Simulation summary

[r2SCAN+rVV10] ScTe4Tl2Y in No. 10: hole effective mass perpendicular to the ab plane = 0.14 m0, effective hole mass parallel to a = 0.27 m0, hole effective mass along the b axis = 0.27 m0
[r2SCAN] Eu3O16P4Zr in No. 8: D(E_F) = 0.58 per eV per atom